Relaxed structures from a DFT study of interstitial W in Al2SbAs (P-4m2)

They can include metastable forms and reference structures, such as a clean host or a free molecule. Learned potentials proposed many of the starting structures, and made any amorphous part.

A periodic cell (Al24As12Sb12W, charge +4), relaxed in r2SCAN+rVV10:
49
Lattice="-4.1789 -8.3578 -5.9181 4.1789 -8.3578 5.9181 -8.3578 4.1789 5.9181" pbc="T T T"
Sb -4.146 -8.337 -5.842
W -4.172 -8.353 -2.976
As -6.25 -6.259 -2.966
Al -2.135 -12.564 -1.61
Al -6.466 -8.351 -1.645
Al -1.891 -8.36 -1.646
Al -6.225 -4.127 -1.607
Al -2.117 -4.148 -1.63
Sb -4.186 -8.371 -0.118
Sb -8.319 -4.182 -0.033
Sb -4.153 -4.15 -0.004
Sb -8.399 -8.364 0.081
Al -8.307 -2.104 1.55
Al -0.006 -14.42 1.598
Al -4.18 -10.497 1.574
Al 0.014 -10.453 1.638
Al 0.009 -6.269 1.648
Al -8.305 -6.218 1.578
Al -4.168 -6.236 1.558
Al 0.02 -2.277 1.586
Al -4.187 -2.055 1.579
As -6.258 -10.442 2.943
As -2.088 -10.427 2.929
As -10.439 -6.267 2.934
As -6.234 -6.281 2.927
As -2.095 -6.292 2.938
As -10.449 -2.092 2.919
As -6.249 -2.095 2.942
As -2.058 -2.089 2.936
Al -6.196 -12.529 4.29
Al -6.197 -8.361 4.281
Al -2.098 -8.366 4.305
Al 2.062 -8.36 4.315
Al -6.208 -4.184 4.259
Al -2.074 -4.221 4.317
Al -6.211 0.003 4.254
Sb -8.334 -8.277 5.806
Sb -8.321 -0.085 5.816
Sb -4.166 -8.358 5.928
Sb -0.002 -8.35 5.904
Sb -8.268 -4.183 5.937
Sb -4.169 -4.177 5.896
Sb 0.002 -4.204 5.912
Al -4.151 -6.265 7.484
Al -0.019 -6.284 7.504
Al -4.165 -2.137 7.519
As -2.084 -6.258 8.876
As -6.223 -6.249 8.868
As -6.239 -2.106 8.886

A periodic cell (Al24As12Sb12W, charge +4, atomic moments summing to 1.9 μB), relaxed in r2SCAN+rVV10:
49
Lattice="-4.1789 -8.3578 -5.9181 4.1789 -8.3578 5.9181 -8.3578 4.1789 5.9181" pbc="T T T"
As -2.095 -10.483 -2.959
As -6.339 -6.277 -2.896
Al -2.081 -4.152 -1.666
Al -2.103 -12.569 -1.627
Al -6.293 -8.393 -1.579
Al -2.081 -8.415 -1.642
Al -6.259 -4.136 -1.623
Sb -4.165 -4.201 -0.052
Sb -4.174 -12.515 -0.001
Sb -8.343 -8.366 0.037
Sb -4.174 -8.349 -0.032
Sb -8.369 -4.173 -0.008
Sb -0.032 -4.191 -0.029
Al 0.046 -10.398 1.591
Al -8.399 -6.284 1.615
Al -4.152 -6.269 1.64
Al -0.042 -6.27 1.576
Al -4.127 -2.105 1.622
Al 0.019 -2.137 1.606
Al -0.141 -14.639 1.656
Al -4.135 -10.43 1.672
Al -8.23 -2.083 1.668
As -2.038 -10.449 2.939
As 2.047 -6.259 2.937
As -6.274 -6.169 2.915
As -10.464 -2.106 2.853
As 2.09 -10.415 2.963
As -2.09 -6.267 2.986
As -6.19 -2.091 2.997
As -2.057 -2.087 2.957
As -6.264 -10.427 3.07
Al -6.265 -12.679 4.239
Al -2.072 -8.378 4.281
Al 2.083 -8.309 4.276
Al -6.277 -8.199 4.254
Al -2.093 -4.172 4.318
Al -6.245 -4.154 4.379
Al -6.261 -0.025 4.381
W -6.266 -10.445 5.911
Sb -8.352 -8.361 5.921
Sb -4.19 -8.35 5.9
Sb 0.01 -8.374 5.887
Sb -8.373 -4.165 5.885
Sb -4.143 -4.162 5.95
Sb -8.342 4.165 5.901
Al -0.011 -6.275 7.529
Al -4.223 -6.242 7.525
Al -4.219 -2.086 7.558
As -2.104 -6.364 8.837

A periodic cell (Al24As12Sb12W, charge +2, atomic moments summing to 1.5 μB), relaxed in r2SCAN+rVV10:
49
Lattice="-4.1789 -8.3578 -5.9181 4.1789 -8.3578 5.9181 -8.3578 4.1789 5.9181" pbc="T T T"
As -2.093 -10.485 -2.951
As -6.301 -6.307 -2.931
Al -2.119 -12.576 -1.612
Al -6.265 -8.403 -1.577
Al -2.098 -8.426 -1.595
Al -6.25 -4.182 -1.625
Al -2.121 -4.176 -1.611
Sb -4.175 -12.544 0.027
Sb -0.019 -12.533 0.007
Sb -8.34 -8.371 0.033
Sb -4.182 -8.377 0.019
Sb -0.009 -8.375 -0.003
Sb -8.355 -4.199 -0.01
Sb -4.195 -4.211 0.005
Sb -0.032 -4.203 -0.008
Al -0.063 -14.612 1.65
Al -4.14 -10.465 1.621
Al 0.03 -10.434 1.627
Al -8.374 -6.287 1.631
Al -4.155 -6.289 1.597
Al -0.039 -6.289 1.597
Al -4.146 -2.117 1.584
Al 0.012 -2.132 1.617
Al -8.283 -2.144 1.689
As -6.254 -6.232 2.948
As -10.452 -2.124 2.929
As -6.25 -10.457 3.049
As -2.064 -10.467 2.96
As 2.092 -10.443 2.992
As -2.102 -6.292 2.993
As 2.06 -6.278 2.95
As -6.21 -2.113 2.996
As -2.077 -2.108 2.963
Al -6.233 -12.659 4.244
Al -2.072 -8.399 4.31
Al -6.314 -8.281 4.282
Al 2.071 -8.329 4.313
Al -2.072 -4.194 4.329
Al -6.249 -4.186 4.373
Al -6.266 -0.038 4.373
W -6.265 -10.47 5.944
Sb -4.2 -8.388 5.925
Sb 0.003 -8.387 5.927
Sb -8.325 4.155 5.9
Sb -4.144 -4.185 5.956
Al -4.218 -6.276 7.54
Al 0.003 -6.296 7.49
Al -4.197 -2.095 7.564
As -2.089 -6.362 8.847

A periodic cell (Al24As12Sb12W), relaxed in r2SCAN+rVV10:
49
Lattice="-4.1789 -8.3578 -5.9181 4.1789 -8.3578 5.9181 -8.3578 4.1789 5.9181" pbc="T T T"
As -2.104 -10.466 -2.953
As -6.261 -6.278 -2.967
Al -2.1 -12.563 -1.607
Al -6.272 -8.367 -1.595
Al -2.104 -8.379 -1.623
Al -6.252 -4.165 -1.626
Al -2.097 -4.175 -1.637
Sb -4.182 -12.53 0.008
Sb -0.014 -12.525 -0.002
Sb -8.349 -8.357 0.019
Sb -4.18 -8.362 0.003
Sb -0.016 -8.358 -0.017
Sb -8.322 -4.193 -0.004
Sb -4.173 -4.188 -0.011
Sb -0.018 -4.178 -0.015
Al -0.018 -14.638 1.584
Al -4.158 -10.446 1.614
Al 0.027 -10.438 1.593
Al -8.38 -6.265 1.613
Al -4.18 -6.268 1.594
Al -0.023 -6.268 1.577
Al -8.333 -2.091 1.599
Al -4.177 -2.095 1.58
Al -0.001 -2.097 1.603
As -2.067 -10.445 2.944
As 2.07 -6.266 2.94
As -10.455 -2.101 2.92
As -6.249 -10.427 3.002
As 2.09 -10.431 2.968
As -6.271 -6.26 2.968
As -2.094 -6.268 2.965
As -6.262 -2.085 2.964
As -2.094 -2.094 2.959
Al -6.243 -12.556 4.313
Al -2.086 -8.372 4.308
Al -6.263 -8.328 4.326
Al 2.088 -8.328 4.312
Al -6.264 -4.174 4.334
Al -2.093 -4.181 4.325
Al -6.263 0.005 4.338
W -6.259 -10.448 5.925
Sb 0.003 -8.36 5.913
Sb -4.167 -8.329 5.922
Sb -4.173 -4.169 5.94
Sb -8.349 4.15 5.897
Al -4.192 -6.26 7.535
Al 0.005 -6.272 7.503
Al -4.177 -2.083 7.549
As -2.078 -6.27 8.88

A periodic cell (Al24As12Sb12W, charge +1, atomic moments summing to 0.8 μB), relaxed in r2SCAN+rVV10:
49
Lattice="-4.1789 -8.3578 -5.9181 4.1789 -8.3578 5.9181 -8.3578 4.1789 5.9181" pbc="T T T"
As -2.099 -10.486 -2.95
As -6.289 -6.305 -2.939
Al -2.124 -12.572 -1.595
Al -6.265 -8.4 -1.581
Al -2.101 -8.413 -1.605
Al -6.237 -4.184 -1.618
Al -2.106 -4.186 -1.63
Sb -4.19 -12.543 0.033
Sb -0.032 -12.531 0.01
Sb -8.344 -8.384 0.026
Sb -4.181 -8.384 0.021
Sb -0.014 -8.372 -0.003
Sb -12.497 -4.204 -0.014
Sb -8.325 -4.226 -0.009
Sb -4.169 -4.214 0
Sb -0.023 -4.207 -0.014
Al -0.059 -14.614 1.616
Al -4.153 -10.466 1.643
Al 0.033 -10.439 1.615
Al -8.378 -6.298 1.622
Al -4.167 -6.292 1.604
Al -0.031 -6.286 1.595
Al -8.312 -2.132 1.607
Al -4.162 -2.122 1.589
Al 0.012 -2.129 1.601
As -10.464 -2.127 2.918
As -2.059 -10.465 2.961
As 2.092 -10.436 2.992
As -6.266 -6.26 2.962
As -2.099 -6.291 2.989
As 2.062 -6.276 2.959
As -6.25 -2.119 2.968
As -2.08 -2.112 2.959
As -6.249 -10.456 3.072
Al -6.209 -12.655 4.294
Al -2.068 -8.397 4.321
Al -6.291 -8.29 4.346
Al 2.084 -8.328 4.333
Al -2.088 -4.195 4.335
Al -6.261 -4.189 4.355
Al -6.265 -0.042 4.351
W -6.261 -10.471 5.94
Sb 0.007 -8.385 5.934
Sb -4.17 -8.35 5.921
Sb -4.164 -4.171 5.956
Al -4.219 -6.266 7.532
Al -0.003 -6.293 7.506
Al -4.184 -2.091 7.578
As -2.097 -6.342 8.858

A periodic cell (Al24As12Sb12W, charge +3, atomic moments summing to 2.3 μB), relaxed in r2SCAN+rVV10:
49
Lattice="-4.1789 -8.3578 -5.9181 4.1789 -8.3578 5.9181 -8.3578 4.1789 5.9181" pbc="T T T"
As -2.094 -10.502 -2.937
As -6.351 -6.3 -2.887
Al -2.129 -12.594 -1.598
Al -6.267 -8.417 -1.566
Al -2.109 -8.432 -1.607
Al -6.238 -4.159 -1.612
Al -2.113 -4.169 -1.629
Sb 0.006 -12.561 0.011
Sb -4.181 -12.544 0.041
Sb -8.336 -8.382 0.044
Sb -4.182 -8.37 0.018
Sb -8.361 -4.19 0.004
Sb -4.179 -4.212 -0.004
Sb -0.032 -4.211 -0.016
Al -4.127 -10.455 1.619
Al 0.039 -10.423 1.613
Al -8.394 -6.304 1.634
Al -4.146 -6.284 1.592
Al -0.046 -6.293 1.594
Al 0.013 -2.158 1.63
Al -4.123 -2.12 1.576
Al -0.146 -14.658 1.676
Al -8.225 -2.103 1.687
As -2.053 -10.468 2.949
As -6.26 -6.196 2.922
As -10.463 -2.123 2.876
As 2.09 -10.435 2.985
As -2.101 -6.289 2.992
As 2.05 -6.283 2.955
As -6.176 -2.111 3.004
As -2.072 -2.111 2.967
As -6.252 -10.448 3.068
Al -6.262 -12.687 4.245
Al -2.049 -8.397 4.293
Al 2.056 -8.331 4.311
Al -6.271 -8.23 4.256
Al -2.067 -4.195 4.327
Al -6.242 -4.178 4.38
Al -6.259 -0.044 4.385
W -6.266 -10.466 5.934
Sb -4.184 -8.371 5.912
Sb 0 -8.386 5.933
Sb -8.371 -4.19 5.896
Sb -8.342 4.145 5.916
Sb -4.134 -4.184 5.956
Al -4.219 -6.262 7.544
Al -0.011 -6.295 7.491
Al -4.216 -2.106 7.57
As -2.095 -6.378 8.848

A periodic cell (Al48As24Sb24W, charge +2, atomic moments summing to 1.6 μB), relaxed in r2SCAN+rVV10:
97
Lattice="0 8.3578 11.8363 8.3578 -12.5367 0 8.3578 12.5367 0" pbc="T T T"
Sb 4.182 -4.152 0.007
Sb 8.352 -4.198 0.004
Sb 12.537 -4.203 0.005
W 2.088 2.089 0.027
Sb 8.347 4.191 0.008
Sb 12.538 4.195 0.005
Sb 8.351 8.385 0.006
Al 8.372 -6.256 1.635
Al 4.175 -2.092 1.634
Al 8.361 -2.099 1.591
Al 12.542 -2.1 1.589
Al 8.384 2.087 1.578
Al 12.518 2.09 1.575
Al 4.157 6.269 1.627
Al 8.355 6.287 1.597
Al 12.542 6.287 1.598
Al 8.381 10.449 1.628
Al 8.304 -10.424 1.657
Al 4.239 2.06 1.662
As 10.45 -2.088 2.949
As 2.093 2.094 2.939
As 6.274 -6.259 2.965
As 10.444 -6.243 2.983
As 6.277 -2.09 2.962
As 6.31 2.079 2.981
As 10.45 2.084 2.963
As 14.587 2.08 2.976
As 6.259 6.271 2.957
As 10.447 6.266 2.95
As 6.271 10.449 2.954
As 10.454 10.427 2.975
Al 6.274 -4.17 4.336
Al 10.445 -4.149 4.342
Al 2.096 -0.036 4.311
Al 6.28 -0.026 4.346
Al 10.451 -0.008 4.317
Al 14.622 -0.026 4.34
Al 2.083 4.216 4.319
Al 6.268 4.193 4.325
Al 10.447 4.18 4.314
Al 14.62 4.193 4.324
Al 10.448 8.331 4.333
Al 6.266 8.364 4.326
Sb 8.363 -4.154 5.946
Sb 4.174 0.01 5.913
Sb 8.378 -0.013 5.94
Sb 12.523 -0.018 5.939
Sb 4.174 4.167 5.906
Sb 8.359 4.185 5.91
Sb 12.53 4.179 5.915
Sb 16.709 4.173 5.91
Sb 4.175 8.376 5.935
Sb 8.356 8.354 5.917
Sb 12.536 8.351 5.92
Sb 8.368 12.55 5.907
Al 8.335 -6.27 7.491
Al 4.17 2.091 7.514
Al 8.334 2.097 7.497
Al 12.567 2.089 7.497
Al 4.207 6.262 7.486
Al 8.367 6.268 7.51
Al 12.538 6.265 7.513
Al 12.51 10.449 7.492
Al 8.393 10.451 7.487
Al 8.367 14.627 7.515
Al 8.343 -2.082 7.562
Al 4.209 10.443 7.557
As 10.451 2.152 8.834
As 2.091 6.202 8.824
As 6.238 -2.083 8.862
As 6.26 2.096 8.877
As 6.275 6.261 8.874
As 10.45 6.275 8.875
As 14.626 6.266 8.883
As 6.306 10.451 8.862
As 10.448 10.451 8.885
As 6.276 14.624 8.884
As 10.446 14.621 8.884
As 10.455 -2.094 8.997
Al 6.232 -0.008 10.2
Al 10.419 0.124 10.192
Al 6.266 4.18 10.243
Al 14.625 4.178 10.244
Al 2.112 8.225 10.184
Al 6.302 8.368 10.193
Al 10.449 8.358 10.232
Al 14.601 8.377 10.2
Al 6.294 12.519 10.209
Al 10.443 12.537 10.242
Al 2.089 4.153 10.259
Al 10.446 4.209 10.255
Sb 8.37 -4.164 11.814
Sb 8.343 0.008 11.823
Sb 8.355 8.35 11.833
Sb 4.186 8.354 11.813
Sb 12.542 8.351 11.833
Sb 4.167 12.516 11.825

A periodic cell (Al48As24Sb24W, charge +2, atomic moments summing to 1.5 μB), relaxed in r2SCAN+rVV10:
97
Lattice="0 8.3578 11.8363 8.3578 -12.5367 0 8.3578 12.5367 0" pbc="T T T"
Sb 4.185 -4.155 0.003
W 2.091 2.091 0.027
Sb 8.348 4.197 0.009
Sb 12.543 4.198 0.007
Sb 8.355 8.383 -0.001
Al 8.368 -6.254 1.637
Al 4.173 -2.094 1.635
Al 8.361 -2.106 1.594
Al 12.54 -2.108 1.593
Al 8.379 2.085 1.577
Al 12.521 2.088 1.577
Al 4.158 6.275 1.632
Al 8.354 6.292 1.601
Al 12.54 6.291 1.602
Al 8.378 10.446 1.628
Al 8.308 -10.43 1.661
Al 4.234 2.069 1.667
As 2.092 2.092 2.944
As 6.271 -6.261 2.969
As 10.443 -6.243 2.983
As 6.276 -2.086 2.961
As 10.45 -2.083 2.954
As 6.309 2.079 2.98
As 10.45 2.084 2.958
As 14.592 2.08 2.978
As 6.26 6.272 2.961
As 10.447 6.261 2.954
As 10.452 10.43 2.975
As 6.271 10.453 2.954
Al 6.276 -4.168 4.334
Al 10.448 -4.146 4.341
Al 2.096 -0.035 4.318
Al 6.279 -0.024 4.348
Al 10.452 -0.003 4.321
Al 14.622 -0.024 4.344
Al 2.082 4.218 4.322
Al 6.268 4.192 4.324
Al 10.448 4.176 4.316
Al 14.624 4.191 4.326
Al 10.448 8.329 4.332
Al 6.264 8.367 4.325
Sb 8.367 -4.16 5.939
Sb 4.177 0.012 5.914
Sb 8.379 -0.01 5.935
Sb 12.525 -0.018 5.938
Sb 4.175 4.166 5.903
Sb 8.359 4.185 5.907
Sb 12.537 4.185 5.912
Sb 12.54 8.346 5.912
Sb 4.176 8.374 5.933
Sb 8.355 8.351 5.912
Sb 8.368 12.552 5.908
Sb 8.355 16.702 5.912
Al 8.334 -6.273 7.492
Al 4.171 2.093 7.517
Al 8.333 2.098 7.492
Al 12.564 2.093 7.493
Al 4.204 6.262 7.488
Al 8.364 6.267 7.511
Al 12.536 6.267 7.515
Al 8.392 10.45 7.488
Al 12.51 10.444 7.49
Al 8.363 14.625 7.521
Al 8.342 -2.082 7.556
Al 4.2 10.444 7.557
As 10.449 2.155 8.828
As 2.09 6.198 8.824
As 6.241 -2.083 8.86
As 6.263 2.095 8.875
As 6.272 6.263 8.872
As 10.448 6.271 8.873
As 14.627 6.265 8.879
As 6.301 10.45 8.858
As 10.45 10.45 8.883
As 6.27 14.626 8.882
As 10.447 14.622 8.879
As 10.448 -2.089 8.999
Al 6.239 -0.007 10.203
Al 10.427 0.132 10.192
Al 6.266 4.18 10.241
Al 14.627 4.179 10.244
Al 2.106 8.224 10.183
Al 6.295 8.368 10.196
Al 10.449 8.355 10.232
Al 14.605 8.375 10.201
Al 6.29 12.52 10.208
Al 10.444 12.539 10.242
Al 2.091 4.151 10.259
Al 10.446 4.207 10.255
Sb 8.368 -4.171 11.817
Sb 8.349 0.01 11.825
Sb 8.352 4.157 11.833
Sb 12.54 4.153 11.833
Sb 8.354 8.342 11.833
Sb 12.545 8.343 11.834
Sb 4.184 8.354 11.818
Sb 4.17 12.528 11.827

A periodic cell (Al48As24Sb24W), relaxed in r2SCAN+rVV10:
97
Lattice="0 8.3578 11.8363 8.3578 -12.5367 0 8.3578 12.5367 0" pbc="T T T"
Sb 4.186 -4.171 0.006
Sb 8.358 -4.189 0.002
Sb 12.546 -4.186 0.005
W 2.097 2.091 0
Sb 4.203 4.198 0
Sb 8.358 8.363 0.004
Al 8.332 -10.446 1.579
Al 8.375 -6.265 1.618
Al 4.174 -2.09 1.617
Al 8.361 -2.092 1.592
Al 12.545 -2.09 1.593
Al 4.217 2.09 1.581
Al 8.364 2.088 1.584
Al 12.54 2.087 1.583
Al 4.172 6.272 1.619
Al 8.358 6.273 1.598
Al 12.547 6.271 1.594
Al 8.374 10.445 1.614
As 2.094 2.092 2.902
As 6.275 -6.26 2.965
As 10.451 -6.243 2.975
As 6.275 -2.094 2.962
As 10.452 -2.086 2.957
As 6.279 2.086 2.96
As 10.452 2.085 2.952
As 14.626 2.086 2.956
As 6.27 6.276 2.967
As 10.453 6.263 2.955
As 6.274 10.444 2.96
As 10.452 10.429 2.969
Al 6.281 -4.175 4.332
Al 10.452 -4.158 4.343
Al 2.096 0 4.279
Al 6.275 -0.008 4.326
Al 10.454 -0.001 4.325
Al 14.63 -0.008 4.324
Al 2.093 4.184 4.282
Al 6.268 4.183 4.32
Al 10.45 4.173 4.317
Al 14.634 4.182 4.317
Al 10.452 8.341 4.331
Al 6.268 8.363 4.332
Sb 8.365 -4.163 5.939
Sb 4.172 0.009 5.901
Sb 8.367 -0.013 5.925
Sb 12.541 -0.012 5.926
Sb 0.015 4.181 5.904
Sb 4.171 4.179 5.903
Sb 8.361 4.171 5.913
Sb 12.543 4.172 5.91
Sb 12.545 8.35 5.918
Sb 4.184 8.373 5.936
Sb 8.362 8.354 5.92
Sb 8.378 12.546 5.899
Al 8.362 -6.268 7.511
Al 4.178 2.095 7.506
Al 8.357 2.083 7.513
Al 12.549 2.085 7.513
Al 4.186 6.267 7.509
Al 8.365 6.261 7.511
Al 12.539 6.259 7.511
Al 8.384 10.456 7.497
Al 12.524 10.453 7.495
Al 8.368 14.631 7.504
Al 8.36 -2.084 7.555
Al 4.189 10.452 7.554
As 6.252 -2.086 8.862
As 10.453 -2.089 8.934
As 6.265 2.09 8.872
As 10.453 2.094 8.877
As 2.095 6.263 8.878
As 6.276 6.266 8.873
As 10.451 6.263 8.876
As 14.627 6.266 8.873
As 6.297 10.451 8.861
As 10.454 10.451 8.883
As 6.281 14.626 8.873
As 10.451 14.631 8.875
Al 6.27 -0.01 10.22
Al 6.27 4.178 10.24
Al 10.452 4.18 10.25
Al 14.63 4.178 10.24
Al 6.277 8.37 10.215
Al 10.452 8.353 10.237
Al 14.631 8.37 10.216
Al 6.279 12.527 10.221
Al 10.451 12.545 10.242
Al 10.454 0.033 10.253
Al 2.094 4.176 10.25
Al 2.095 8.325 10.254
Sb 8.346 0.02 11.834
Sb 4.203 8.34 11.834
Sb 16.704 8.341 11.834
Sb 8.357 8.353 11.826
Sb 12.549 8.353 11.824
Sb 8.357 12.545 11.834
Sb 12.548 12.54 11.83

A periodic cell (Al48As24Sb24W, charge +1, atomic moments summing to 0.8 μB), relaxed in r2SCAN+rVV10:
97
Lattice="0 8.3578 11.8363 8.3578 -12.5367 0 8.3578 12.5367 0" pbc="T T T"
Sb 8.36 -8.354 0.006
Sb 4.185 -4.154 0.006
Sb 8.355 -4.203 0.003
Sb 12.545 -4.202 0.005
W 2.095 2.093 0
Sb 4.19 4.187 0.002
Sb 8.358 8.389 0.004
Al 8.32 -10.44 1.647
Al 8.37 -6.267 1.636
Al 4.176 -2.081 1.63
Al 8.36 -2.102 1.592
Al 12.543 -2.099 1.591
Al 4.217 2.096 1.635
Al 8.366 2.089 1.576
Al 12.528 2.091 1.576
Al 4.176 6.27 1.636
Al 8.358 6.289 1.594
Al 12.543 6.285 1.597
Al 8.371 10.46 1.63
As 2.088 2.092 2.926
As 6.269 -6.263 2.969
As 10.451 -6.246 2.979
As 6.276 -2.088 2.964
As 10.451 -2.084 2.953
As 6.291 2.085 2.971
As 10.447 2.088 2.95
As 14.6 2.084 2.972
As 6.276 6.274 2.969
As 10.45 6.265 2.953
As 6.268 10.45 2.963
As 10.452 10.435 2.974
Al 6.274 -4.173 4.331
Al 10.452 -4.153 4.339
Al 2.093 -0.014 4.304
Al 6.272 -0.012 4.336
Al 10.45 0.001 4.317
Al 14.627 -0.013 4.337
Al 2.092 4.2 4.306
Al 6.267 4.187 4.327
Al 10.449 4.176 4.316
Al 14.628 4.187 4.328
Al 10.45 8.338 4.33
Al 6.272 8.365 4.331
Sb 8.364 -4.165 5.929
Sb 4.172 0.013 5.911
Sb 8.369 -0.006 5.923
Sb 12.532 -0.007 5.923
Sb 0.009 4.176 5.909
Sb 4.173 4.174 5.91
Sb 8.36 4.178 5.911
Sb 12.538 4.177 5.914
Sb 4.184 8.371 5.93
Sb 8.363 8.353 5.92
Sb 12.54 8.351 5.916
Sb 8.372 12.548 5.91
Al 8.352 -6.268 7.501
Al 8.343 -2.084 7.533
Al 4.176 2.095 7.515
Al 8.351 2.09 7.505
Al 12.548 2.088 7.507
Al 4.192 6.266 7.502
Al 8.366 6.263 7.512
Al 12.536 6.264 7.512
Al 4.202 10.453 7.535
Al 8.388 10.453 7.497
Al 12.518 10.451 7.495
Al 8.367 14.631 7.512
As 6.252 -2.083 8.86
As 10.45 -2.093 8.912
As 6.268 2.095 8.873
As 10.448 2.109 8.868
As 2.091 6.241 8.861
As 6.273 6.263 8.872
As 10.45 6.264 8.879
As 14.628 6.264 8.871
As 6.295 10.454 8.858
As 10.453 10.45 8.886
As 6.275 14.633 8.872
As 10.449 14.63 8.879
Al 6.271 -0.005 10.21
Al 10.455 0.037 10.205
Al 6.268 4.18 10.242
Al 14.63 4.181 10.243
Al 2.096 8.315 10.188
Al 6.273 8.37 10.202
Al 10.451 8.353 10.238
Al 14.633 8.37 10.202
Al 6.276 12.532 10.206
Al 10.451 12.544 10.243
Al 2.093 4.17 10.256
Al 10.449 4.186 10.256
Sb 8.346 8.346 11.827
Sb 12.557 8.35 11.825
Sb 0.007 8.367 11.834
Sb 4.182 8.36 11.83
Sb 8.347 12.553 11.833
Sb 12.555 12.553 11.831

A periodic cell (Al48As24Sb24W, charge +3, atomic moments summing to 2.3 μB), relaxed in r2SCAN+rVV10:
97
Lattice="0 8.3578 11.8363 8.3578 -12.5367 0 8.3578 12.5367 0" pbc="T T T"
Sb 8.357 -8.355 0.006
Sb 8.357 -0.015 0
Sb 12.542 -0.014 0
W 2.093 2.091 -0.001
Sb 4.186 4.181 0.003
Sb 8.357 4.201 0.012
Sb 12.543 4.203 0.013
Al 8.376 -6.235 1.641
Al 4.167 -2.114 1.638
Al 8.363 -2.108 1.591
Al 12.538 -2.108 1.592
Al 8.392 2.088 1.575
Al 12.504 2.089 1.575
Al 4.165 6.302 1.639
Al 8.359 6.295 1.604
Al 12.539 6.296 1.605
Al 8.376 10.422 1.637
Al 8.21 -10.449 1.665
Al 4.33 2.086 1.664
As 10.45 -2.081 2.95
As 2.09 2.093 2.851
As 6.275 -6.26 2.963
As 10.45 -6.234 2.98
As 6.275 -2.082 2.952
As 6.35 2.083 3.02
As 10.447 2.086 2.965
As 14.546 2.083 3.018
As 6.265 6.276 2.962
As 10.449 6.261 2.956
As 10.45 10.424 2.973
As 6.268 10.454 2.952
Al 6.276 -4.164 4.325
Al 10.449 -4.137 4.34
Al 2.093 -0.031 4.291
Al 10.45 -0.005 4.316
Al 2.089 4.217 4.297
Al 6.276 4.211 4.341
Al 10.448 4.18 4.319
Al 14.618 4.211 4.34
Al 10.449 8.324 4.335
Al 6.266 8.372 4.326
Al 6.285 -0.039 4.358
Al 14.615 -0.038 4.357
Sb 8.366 -4.162 5.933
Sb 4.17 0.025 5.898
Sb 8.386 -0.008 5.942
Sb 12.516 -0.012 5.941
Sb 0.008 4.158 5.898
Sb 4.17 4.158 5.898
Sb 8.366 4.195 5.919
Sb 12.531 4.191 5.92
Sb 8.355 8.35 5.91
Sb 12.545 8.346 5.907
Sb 4.174 8.375 5.931
Sb 8.374 12.561 5.897
Al 8.335 -6.275 7.48
Al 8.322 -2.087 7.546
Al 4.175 2.09 7.52
Al 8.329 2.101 7.493
Al 12.57 2.097 7.494
Al 4.204 6.262 7.481
Al 8.362 6.276 7.519
Al 12.536 6.275 7.519
Al 4.222 10.448 7.546
Al 8.404 10.454 7.476
Al 12.499 10.451 7.474
Al 8.367 14.627 7.519
As 10.448 2.169 8.826
As 2.09 6.19 8.82
As 6.231 -2.08 8.853
As 6.268 2.09 8.881
As 6.263 6.266 8.875
As 10.449 6.28 8.874
As 14.634 6.266 8.874
As 6.312 10.456 8.852
As 10.451 10.457 8.88
As 6.273 14.628 8.88
As 10.449 14.622 8.876
As 10.449 -2.087 8.986
Al 6.232 -0.014 10.204
Al 10.449 0.149 10.179
Al 6.267 4.181 10.239
Al 14.63 4.181 10.239
Al 2.089 8.211 10.172
Al 6.308 8.378 10.191
Al 10.449 8.363 10.227
Al 14.59 8.378 10.19
Al 6.31 12.523 10.202
Al 10.45 12.543 10.239
Al 2.091 4.144 10.26
Al 10.448 4.222 10.256
Sb 8.354 -4.176 11.833
Sb 4.186 4.199 11.831
Sb 8.353 4.159 11.826
Sb 12.544 4.161 11.824
Sb 4.183 8.357 11.831
Sb 8.354 16.736 11.829

A periodic cell (Al24As12Sb12W, charge +3, net moment 3 μB), relaxed in HSE06:
49
Lattice="-4.1789 -8.3578 -5.9181 4.1789 -8.3578 5.9181 -8.3578 4.1789 5.9181" pbc="T T T"
As -2.096 -10.506 -2.934
As -6.36 -6.294 -2.876
Al -2.119 -12.6 -1.597
Al -6.267 -8.42 -1.563
Al -2.105 -8.431 -1.612
Al -2.109 -4.168 -1.634
Al -6.247 -4.15 -1.607
Sb -4.173 -12.535 0.038
Sb -4.175 -8.376 0.013
Sb -0.018 -8.371 -0.016
Sb -12.51 -4.197 -0.001
Sb -8.376 -4.177 0.005
Sb -4.175 -4.217 -0.008
Sb -0.038 -4.205 -0.01
Sb -8.336 -8.383 0.052
Al -4.13 -10.452 1.624
Al 0.042 -10.433 1.607
Al -8.402 -6.296 1.63
Al -4.144 -6.291 1.589
Al -0.046 -6.292 1.592
Al -4.121 -2.122 1.57
Al 0.016 -2.147 1.626
Al -0.16 -14.658 1.685
Al -8.211 -2.105 1.699
As -2.051 -10.465 2.945
As -6.265 -6.188 2.91
As -10.464 -2.122 2.866
As 2.09 -10.432 2.985
As -2.1 -6.29 2.992
As 2.051 -6.285 2.951
As -6.164 -2.109 3.014
As -2.069 -2.113 2.965
As -6.254 -10.448 3.081
Al -6.265 -12.701 4.236
Al -6.27 -8.216 4.248
Al -2.061 -8.399 4.296
Al 2.066 -8.328 4.312
Al -2.066 -4.196 4.331
Al -6.248 -4.18 4.386
Al -6.262 -0.04 4.393
W -6.265 -10.466 5.936
Sb -8.339 -8.398 5.928
Sb -4.197 -8.387 5.915
Sb 0 -8.385 5.928
Sb -4.137 -4.187 5.956
Al -4.225 -6.27 7.538
Al -0.009 -6.29 7.484
Al -4.213 -2.11 7.573
As -2.098 -6.387 8.837
